First-principles data

crystal  system  functional  remark  result
bare Ir(111)  C atom (bonded to 3 H and C) of intact adsorbed acetic acid, coverage 0.98 per nm²  PBEsol ΔSCF on r2SCAN+rVV10 geometries  the hole is probably overscreened in this small cell; a charge-transfer final state, so the main line may lie higher  carbon 1s electron binding energy below the Fermi level after calibration against a single experimental peak 285.61 eV
bare AlN(10-10)  C atom (bonded to H, 2 C and Ru; one of 5 alike) of intact adsorbed RuCp2, coverage 1.08 per nm²  r2SCAN ΔSCF on r2SCAN+rVV10 geometries  its lab check passed, but had no case like this; partly dissociated, with a bond stretched by over 18%  C 1s core ionization energy (relative to the vacuum level of the surface with no adsorbate, calibrated using one experimental peak) 290.77 eV
Mo(110), with half a layer of O in threefold hollows (2×1)  C atom (bonded to 2 F and C, and to Mo of the surface; one of 2 alike) of intact adsorbed hexafluorobutadiene, coverage 0.89 per nm²  RPBE ΔSCF on r2SCAN+rVV10 geometries  its lab check passed, but had no case like this; a bond of the surface opens  carbon 1s electron binding energy below the Fermi level after calibration against a single experimental peak 287.56 eV
bare Ru(0001)  C atom (in C3NiO3; bonded to O and Ni, and to Ru of the surface; one of 2 alike) of the adsorbed product of the step Ni(CO)4 → Ni(CO)3* + CO*, coverage 0.99 per nm²  RPBE ΔSCF on r2SCAN+rVV10 geometries  its lab check passed, but had no case like this; the product may have lower forms  carbon 1s electron binding energy below the Fermi level after calibration against a single experimental peak 285.50 eV
uncovered (110) face of tungsten  C atom (in C6H18HfN3; bonded to 3 H and N; one of 6 alike) of the adsorbed product of the step Hf(NMe2)4 → Hf(NMe2)3* + NMe2*, adsorption density 0.88 nm⁻²  RPBE ΔSCF on r2SCAN+rVV10 geometries  its lab check passed, but had no case like this; the product may have lower forms  carbon 1s electron binding energy below the Fermi level after calibration against a single experimental peak 285.46 eV
TMS-functionalized α-cristobalite SiO2(101) with 2.4 O-TMS and 2.4 OH per nm²  C atom (in C4F6; bonded to 2 F and C) of reacted hexafluorobutadiene (turned into C5H3F6 (with CH3 from the slab, on Si)), adsorption density 0.61 nm⁻²  PBEsol ΔSCF on r2SCAN+rVV10 geometries  its lab check passed, but had no case like this; one of several forms of this termination; other products may be lower  C 1s core ionization energy (relative to the vacuum level of the surface with no adsorbate, calibrated using one experimental peak) 294.30 eV
bare monoclinic HfO2(001)  C atom (bonded to 3 H and C) of intact adsorbed acetic acid, coverage 0.95 per nm²  r2SCAN ΔSCF on r2SCAN+rVV10 geometries  its lab check passed, but had no case like this; the surface is metastable, as it has a lower form; at best metastable, as a reacted form is lower; a bond of the surface opens  C 1s core ionization energy (relative to the vacuum level of the surface with no adsorbate, calibrated using one experimental peak) 290.47 eV
gaseous (2,4-dimethylpentadienyl)(ethylcyclopentadienyl)ruthenium (Ru(EtCp)(dmpd))  C atom (bonded to 2 H and 2 C), free gas-phase molecule  HSE06 ΔSCF on r2SCAN+rVV10 geometries  its lab check passed, but lacked some of these elements  C 1s binding energy (referenced to the vacuum level, calibrated to one measured line) 290.52 eV; XPS chemical shift of C 1s vs. C bonded to 4 H in CH4(g) -0.32 eV
am-Al2O3 with a surface F concentration of 7.2 at./nm²  C atom (bonded to 3 H and In, and to Al of the surface) of intact adsorbed InMe3, adsorption density 0.90 nm⁻²  HSE06 ΔSCF on r2SCAN+rVV10 geometries  its lab check passed, but had no case like this; one small patch, and a learned potential made the glass; the surface is metastable, as it has a lower form; at best metastable, as a reacted form is lower; a bond of the surface opens  C 1s core ionization energy (relative to the vacuum level of the surface with no adsorbate, calibrated using one experimental peak) 290.50 eV
gaseous pentacarbonyliron (Fe(CO)5)  C atom (bonded to O and Fe; the lower in binding energy of 2 such; one of 3 alike), free gas-phase molecule  HSE06 ΔSCF on r2SCAN+rVV10 geometries  -  C 1s binding energy (referenced to the vacuum level, calibrated to one measured line) 294.06 eV; XPS chemical shift of C 1s vs. C bonded to 4 H in CH4(g) 3.22 eV
Si-terminated bare CoSi2(111) surface (outermost trilayer Si-Co-Si)  C atom (bonded to O and Mo; one of 5 alike) of intact adsorbed Mo(CO)6, adsorption density 0.91 nm⁻²  RPBE ΔSCF on r2SCAN+rVV10 geometries  its lab check passed, but had no case like this; at best metastable, as a reacted form is lower  carbon 1s electron binding energy below the Fermi level after calibration against a single experimental peak 285.97 eV
pristine RuAl(110)  C atom (bonded to 3 H and Si; one of 2 alike) of intact adsorbed SiMe2Cl2, adsorption density 1.00 nm⁻²  r2SCAN ΔSCF on r2SCAN+rVV10 geometries  its lab check passed, but had no case like this; at best metastable, as a reacted form is lower; the hole is probably overscreened in this small cell  carbon 1s electron binding energy below the Fermi level after calibration against a single experimental peak 285.04 eV